Simulation summary

According to rev-vdW-DF2, O adatom layer on the (100) face of iridium (1.19 nm² surface supercell) has a mean energy of formation per adsorbate from O2(g) at 14.3 per nm² of -1.55 eV and a mean energy of formation per adsorbate from O2(g) at 15.9 per nm² of -1.25 eV.
According to LDA, polar orthorhombic (Pca21) ZrO2 with Al on 6.25% of the cation sites and Ta on 6.25% of the cation sites ((001) film at 0% biaxial strain, one quasi-random Zr28Al2Ta2O64 cell, uniform polarization reversal with oxygen crossing the cation planes, through Pbcm) (remark: the same calculation in r2SCAN+rVV10 missed its lab check; real films switch at far lower fields) has an intrinsic Ec from the steepest slope of the path (forward) of 14.3 MV/cm and an Ec,int from the path's maximum slope, backward direction of 14.7 MV/cm.
According to HSE06, an N vacancy with added S near the Al2O3/GaN(0001) interface (1.5 Å into the GaN from its (0001) gallium-face interface with Al2O3 (interface 1)) (remark: one site in one model; shallow levels aren't counted) has a lowest-energy charge state over the entire GaN bandgap of 1 e.
At the HSE06 ΔSCF on r2SCAN geometries level, the Os_Zr defect in m-zirconium oxide (charge -2, atom: Zr with 7 O at 2.03 to 2.45 Å and 1 Os at 2.79 Å, 2.8 Å from the defect) (remark: such values missed their lab check, which had only other elements) shows a Zr 3d core-level shift relative to the perfect crystal of -1.09 eV.
According to LAK on r2SCAN geometries, an H atom (of a hydroxyl; nearest O at 0.977 and 2.03 Å; its O has In at 2.11 Å (which has 5 O), In at 2.46 Å (6 O), In at 2.51 Å (5 O)) at interstitial H (charge -1; as a hydroxyl; nearest metals In at 2.6 Å, Ga at 2.8 Å, In at 2.9 Å, Ga at 3.0 Å and In at 3.1 Å) in amorphous In-Ga-Zn oxide (In:Ga:Zn = 2:3:1) (remark: such values missed their lab check, which had only other elements; a learned potential made the glass; metals trap two of the electrons, and in HSE06 such forms are almost never as stable as charge +1; includes a lasting rearrangement of the glass) has a ²H C_Q of 0.261 MHz and an EFG asymmetry parameter η of 0.06.
According to r2SCAN, Mg and Hf co-doped wurtzite AlN (16.7% and 16.7% of cation sites, respectively) ((0001) thin film, in-plane biaxial strain +1%, one Al32Mg8Hf8N48 quasirandom supercell, homogeneous ferroelectric switching along the path through the planar h-BN-like configuration) (remark: not checked against measurements) has a polarisation switching barrier of 201.2 meV per formula unit, a relative energy of the reversed state (initial state = 0, dopants not redistributed) of -5.8 meV per formula unit and a Ps along c (ΔP/2) of 110.5 μC cm⁻².
At the PBEsol level, diffusion of the pair of substitutional Ni and a vacancy on Al sites in bulk θ-CuAl2 (remark: not checked against measurements) shows a migration energy of 0.83 eV.
According to r2SCAN, a Zn atom (bonded to 4 O; 2.48 Å from the defect) at interstitial H (charge -1; as a hydroxyl; nearest metals Zn at 2.5 Å, Zn at 2.6 Å, Zn at 2.7 Å, In at 2.9 Å and Zn at 3.2 Å) in amorphous indium zinc oxide with an atomic In:Zn ratio of 1:1 (remark: such values missed their lab check; a learned potential made the glass; it may ionize in a larger cell; metals trap two of the electrons, and in HSE06 such forms are almost never as stable as charge +1) has a nuclear quadrupole coupling constant C_Q of ⁶⁷Zn of -25.8 MHz and an EFG asymmetry parameter η of 0.56.
According to ωB97M-V/SMD//B3LYP-D4, the aqueous cleavage of the Si-O bond of Si(OH)3-OGe(OH)3 (a cluster model of SiGe's oxide) by H2F3⁻ (3 further explicit waters, etchant at 1 mol/L, associative path) (remark: this method missed its lab check; in ωB97M-V/SMD it lies below a neighboring minimum, so is no barrier from that side) has a ΔG of TS2 vs. separated reactants (H transfer, 25 °C) of 14.0 kJ/mol and a G(TS3, Si-O breaking + H transfer) − G(separated reactants) at 25 °C of 12.5 kJ/mol.
According to PBEsol, the band of the antisymmetric N-H stretch of NH2 bonded to Si (one mode per cell) at the reacting site after the step N-H* + HfBr4 → N-HfBr3* + HBr on β-Si3N4(0001) with 6.0 NH2/nm² and 6.0 NH/nm² (1.5 nm² supercell) (remark: not checked against measurements; the product may have lower forms; rough, from few k-points) has a total in-plane IR intensity per cell (both components added) of 46 km/mol.
At the r2SCAN on r2SCAN+rVV10 geometries level, an O atom (bonded to C; O-C 1.15 Å; one of 2 alike) of intact adsorbed dicobalt hexacarbonyl tert-butylacetylene on bare Rh(111) (coverage 1.01 per nm²) (remark: partly dissociated, with a bond stretched by over 18%; at best metastable, as a reacted form is lower; a charge-transfer final state, so the main line may lie higher) shows a Bader charge on O in the core-hole state, including the charge of the hole of -0.71 e and an extra electrons in the adsorbate's Bader volumes with the core hole relative to the ground state (overestimate of charge transfer) of 0.95.
According to r2SCAN+rVV10, a single Ti atom adsorbed on monolayer WSe2 has an adatom–Se bond length (shortest) at the most stable site of 2.55 angstrom, a height h at the preferred adsorption site, above the top atom of the clean surface of 1.69 angstrom, a Bader charge q in the most favorable site of 0.81 e and an absolute value of the Hirshfeld-projected spin moment on the adatom, most stable site of 2.61 Bohr magnetons.
At the ωB97M-V//ωB97X-D3(BJ) level, the gas-phase dissociation Nb(tBu)F4⁻ → NbF4 + tBu⁻ (remark: not checked against measurements) shows a dissociation energy D_0 of 3.83 eV.
At the ωB97X-D3(BJ) level, the prereaction complex for gas-phase formation of Rh(C2H5)Cl3I from RhCl3 and CH3CH2I by oxidative addition (OA) (singlet state) shows a Hirshfeld charge of the first reactant fragment of -0.26 e.
According to RPBE on rescaled rev-vdW-DF2 geometries, penetration of atomic hydrogen into the silicon-terminated (10-12) surface of TaSi2 (1.0 × 10¹⁴ H atoms/cm², migration from the most favorable site no deeper than 2.15 Å to the most favorable one 2.15–4.3 Å deep) (remark: not checked against measurements; not the effective barrier, as the route passes a lower minimum that would trap the atom) has an energy of the saddle point relative to the starting site, without zero-point energy of 0.48 eV.
At the LAK on r2SCAN geometries level, the nearest metal to an H on metal at an O vacancy holding one H (charge +1) in amorphous indium gallium oxide with an atomic In:Ga ratio of 1:2 (remark: such values missed their lab check; a learned potential made the glass; some sites aren't minima in HSE06; some sites include a lasting rearrangement of the glass) shows an absolute ⁷¹Ga C_Q (mean of 21 sites where that metal is Ga) of 22.6 MHz, a smallest absolute ⁷¹Ga NQCC (C_Q) across 21 sites where that atom is Ga of 6.2 MHz, a greatest absolute value of e²qQ/h (C_Q) for ⁷¹Ga among 21 such sites occupied by gallium of 45.9 MHz, a standard deviation (1σ) of the magnitude of the ⁷¹Ga quadrupolar coupling constant C_Q over 21 sites where that atom is Ga of 10.3 MHz, a mean magnitude of the ⁷¹Ga quadrupole coupling constant C_Q over the 13 sites bonded to 3 O and 1 H of 22.4 MHz and a mean magnitude of the ⁷¹Ga quadrupole coupling constant C_Q over the 8 sites bonded to 4 O and 1 H of 22.8 MHz.
According to r2SCAN, the (As_Ga + Va_Ga) complex in gallium monoarsenide (spin-polarized, total moment 0 μB at charge state -1 and 1 μB at charge state -2) has a ΔQ in the one-dimensional configuration coordinate diagram (-1/-2) of 2.09 amu^½ Å and a maximum atomic displacement between charge states -1 and -2 of 0.10 angstrom.
According to PBEsol + non-self-consistent spin-orbit coupling on rescaled r2SCAN geometries, a freestanding 0.41 nm thick membrane with (112) surface orientation, made of diplatinum silicide (I4/mmm) (2-atomic-layer film with current flowing along [1-10] at 300 K) (remark: not checked against measurements) has a width-normalized ballistic conductance of 2.57 G₀/nm, a specific ballistic conductance Gb/A of 0.491 ×10¹⁵ S/m², an area-normalized ballistic conductance relative to bulk of 0.953 and a conductivity relative to bulk at the same constant relaxation time of 0.493.
According to r2SCAN+rVV10, a surface Hf atom (bonded to 4 O, 2 F and H; 1.1 Å below the adsorbate-free surface's top heavy atom) beside intact adsorbed GeH4 on HfO2(001) (monoclinic, fluorinated, bridging F: 7.6 nm⁻²) (0.95 nm⁻² coverage) (remark: one of several forms of this termination; the surface is metastable, as it has a lower form) has a smallest bond length d(Hf–O) of 1.93 angstrom, a longest Hf–O bond length of 2.19 angstrom, a smallest bond length d(Hf–F) of 2.09 angstrom, a longest Hf–F bond length of 2.14 angstrom and a Hf–H bond length of 2.29 angstrom.
At the r2SCAN+rVV10//rev-vdW-DF2 level, the reaction Co(EtCp)2* → Co(cyclo[C(CHCH3)CHCHCHCH])(EtCp)* + H* on Si-terminated CoSi2(111) precovered with 4.0 CH3 per nm² (1.49 nm² surface supercell) (remark: the same calculation in rev-vdW-DF2 missed its lab check on clean surfaces' barriers; includes a transfer of charge that depends on the cell, and is probably overstated) shows an activation energy (Ea) relative to the adsorbed reactant state of 1.17 eV.
According to TASK on r2SCAN geometries, gallium-doped cubic-phase ZnS (F-43m) (Ga on 3.12% of Zn sites, 8.0×10²⁰ Ga atoms per cm³) (periodically repeated neutral dopants, lattice constants fixed at the undoped r2SCAN values, no SOC) (remark: not checked against measurements) has a calculated VBM-referenced mean energy of the in-gap impurity band (IB) for majority spin of 2.89 eV, a calculated lower edge of the majority-spin in-gap impurity band relative to the VBM of 2.73 eV, a calculated upper limit of the majority-spin band of impurity gap states above the valence-band maximum (VBM) of 2.93 eV, an occupation of the spin-up (majority) impurity band in the bandgap of 100 %, an in-gap IB weight on Ga (majority spin, ↑) of 41 % and a percentage of the dopant-induced majority-spin band in the gap residing on the atoms next to gallium of 47 %.
At the HSE06-D3//r2SCAN+rVV10 level, the Ge(100)-(2×1) surface bearing one SH and one H per Ge–Ge dimer (all SH on the same side of the row) plus adsorbed atomic nitrogen (adsorbate density 0.78 nm^-2) (remark: not checked against measurements; at best metastable, as a reacted form is lower in r2SCAN+rVV10; a bond of the surface opens) shows an adsorption energy, negative when adsorption is favourable of -3.25 eV and an E_ads (vs. ½ N2) of 1.66 eV.
At the optB86b-vdW on r2SCAN geometries level, the Pd_W defect in wolfram (Pm-3n) (most favorable crystallographically distinct site) (remark: not checked against measurements) shows a solution energy of Pd relative to bulk Pd of 0.48 eV.
According to rev-vdW-DF2, an ordered monolayer of the thiol C11H24OS (R-SH → RS* + H*, R = 11-hydroxyundecyl, H* on a surface anion) on uncovered (110) surface of TiO2 with the rutile structure (3.49 molecules/nm², 2 per cell) (remark: sensitive to the slab's thickness; protons moved, so the layer isn't quite the equation's product) has a gauche defect count of the molecular tails of 0 per cell, a mean number of surface anchoring bonds of 1 per molecule and a mean molecule–substrate sulfur–titanium bond distance of 2.58 angstrom.
According to r2SCAN on r2SCAN+rVV10 geometries, an O atom (bonded to C) of intact adsorbed CO on clean Si0.5Ge0.5(100)-p(2×2) with buckled dimers (0.82 nm⁻² coverage) (remark: one random arrangement of the alloy; less sure, as electrons probably drifted into a level that the hole pulls down) has a Bader charge on O in the core-hole state, including the charge of the hole of -0.68 e and an extra electrons in the adsorbate's Bader volumes with the core hole relative to the ground state (overestimate of charge transfer) of 0.91.
At the r2SCAN ΔSCF level, an O atom (neighbours Ga at 1.93 Å (which has 5 O), In at 2.18 Å (6 O), In at 2.20 Å (6 O), In at 2.23 Å (5 O); 3.97 Å from the defect) at an O vacancy with one H 2.0 Å away (charge -1; as H on metal; the missing O was bonded to 3 In; the metals nearest to the vacant site are In at 1.7 Å, In at 1.7 Å, In at 2.2 Å, Ga at 3.6 Å and Ga at 3.6 Å) in amorphous indium gallium zinc oxide with an atomic ratio of In:Ga:Zn = 3:1:2 (remark: not checked against measurements; a learned potential made the glass; metals trap two of the electrons, and in HSE06 such forms are almost never as stable as charge +1; without the cell's charged background, about 0.2 eV higher per unit of positive charge) shows an O 1s core-level shift (CLS) from the mean O binding energy in the pristine film of -0.36 eV.
At the r2SCAN level, polar orthorhombic (Pca21) Hf0.5Zr0.5O2 with Zn on 3.12% of the cation sites and W on 3.12% of the cation sites (fully relaxed, one Hf15Zr15ZnWO64 special quasirandom structure (SQS), single-domain, x_1 along the long axis and x_3 along P, with P referenced to fluorite) (remark: not checked against measurements) shows a stiffness coefficient C11 of 320 GPa, a stiffness coefficient C22 of 384 GPa, a stiffness coefficient C33 of 378 GPa, a stiffness coefficient C23 of 123 GPa, a stiffness coefficient C13 of 90 GPa and a stiffness coefficient C12 of 122 GPa.
According to DD-r2SCAN, the (Ga_Si + Ga_Si) complex in elemental silicon (spin-polarized, total moment 0 μB at charge state 0 and 1 μB at charge state -1) has a ΔQ in the one-dimensional configuration coordinate diagram (0/-1) of 2.63 amu^½ Å and a maximum atomic displacement between charge states 0 and -1 of 0.21 angstrom.
At the TASK on r2SCAN geometries level, α-Ga2O3 (R-3c) with 1.56 at.% of the Ga sublattice occupied by Mo (6.5×10^20 cm^-3) (periodically repeated neutral dopants, lattice constants fixed at the undoped r2SCAN values, no SOC) (remark: not checked against measurements) shows a band centre of the minority-spin Mo d states in the conduction band above the VBM of 6.51 eV, a lowest energy of the minority-spin Mo d-like level lying in the conduction band, measured from the valence-band maximum of 6.39 eV, a top of the minority-spin Mo d level in the conduction band above the valence band edge of 6.67 eV, an occupation of the minority-spin Mo d state in the CB of 0.0 % and a percentage of the minority-spin Mo d level in the conduction band residing on the Mo atom of 72 %.
At the r2SCAN+rVV10 level, a lone indium (In) atom on free-standing pristine monolayer h-BN, lattice stretched 6% in both in-plane directions (at its adsorption site) shows a net Bader charge of In of 0.13 e, an In magnetic moment (Hirshfeld) of 0.70 Bohr magnetons, a total magnetic moment of 1 Bohr magnetons, a nearest-neighbor In–N distance of 2.82 angstrom and a nearest-neighbor In–B distance of 3.08 angstrom.
At the HSE06 at r2SCAN's lattice level, the (Al_Si + S_O) complex in alpha-quartz silicon(IV) oxide (C1-symmetric defect with net charge +3) (remark: the structure may be metastable in r2SCAN) shows a length of the shortest S–O bond at the defect center of 1.567 angstrom.
According to ωB97M-V//ωB97X-D3(BJ), the reaction of InF3 with SiH2Cl2 to form In(SiHCl2)F2 and HF in the gas phase (remark: not checked against measurements) has a ΔH of reaction at 298 K of -2.3 kJ/mol, a reaction Gibbs energy ΔrG at 100 °C and 1 bar of 1.9 kJ/mol, a reaction Gibbs energy ΔrG at 200 °C and 1 bar of 3.7 kJ/mol, a reaction Gibbs energy ΔrG at 300 °C and 1 bar of 5.5 kJ/mol and a reaction Gibbs energy ΔrG at 400 °C and 1 bar of 7.4 kJ/mol.